DFT results

formula, case, theory, remark, dissociation energy (T = 0 K) [eV]
gas-phase dissociation BCl3(NCMe)⁺ → BCl2(NCMe)⁺ + Cl, NCMe: acetonitrile, ωB97M-V//ωB97X-D3(BJ), not checked against measurements, 0.43
TiCl3(NH3)⁻ + Cl dissociation channel of isolated TiCl4(NH3)⁻, -, ωB97M-V//ωB97X-D3(BJ), not checked against measurements; far from the other functionals, 4.31
gas-phase dissociation SiCl2(thf)⁺ → SiCl(thf)⁺ + Cl, thf: tetrahydrofuran, ωB97M-V//ωB97X-D3(BJ), not checked against measurements, 2.50
fragmentation of gaseous RuBr2(CO)3⁺ to RuBr(CO)3⁺ and a neutral Br atom, -, ωB97M-V//ωB97X-D3(BJ), not checked against measurements, 1.51
gas-phase dissociation TiH3(SH)⁺ (rearranged) → TiH2(SH)⁺ (rearranged) + H, -, ωB97M-V//ωB97X-D3(BJ), "not checked against measurements; unsure, as CCSD(T) disagrees", 1.86
the gas-phase dissociation CH2FCl⁺ → CHFCl⁺ + H, -, ωB97M-V//ωB97X-D3(BJ), not checked against measurements, 1.03
unimolecular decomposition of gaseous Se(SiH3)⁺ to SiH3⁺ and atomic selenium, -, ωB97M-V//ωB97X-D3(BJ), not checked against measurements, 2.08
gas-phase dissociation SiF3(NHtBu)⁺ → SiF3 + NHtBu⁺ (rearranged), -, ωB97M-V//ωB97X-D3(BJ), not checked against measurements, 0.64
gas-phase dissociation GaMe(NH2)2⁻ → Ga(NH2)2⁻ + CH3, -, ωB97M-V//ωB97X-D3(BJ), not checked against measurements; the ion is at best metastable, 1.52
fragmentation of gaseous SbHF⁺ to SbF⁺ and a neutral H atom, -, ωB97M-V//ωB97X-D3(BJ), not checked against measurements, 2.46
gas-phase dissociation Zr(OMe)4(NH3)⁺ → Zr(OMe)3(NH3) + OCH3⁺ (rearranged), -, ωB97M-V//ωB97X-D3(BJ), not checked against measurements, 3.89
the gas-phase dissociation P(O)H2⁺ → PH2⁺ + O, -, ωB97M-V//ωB97X-D3(BJ), not checked against measurements, 5.41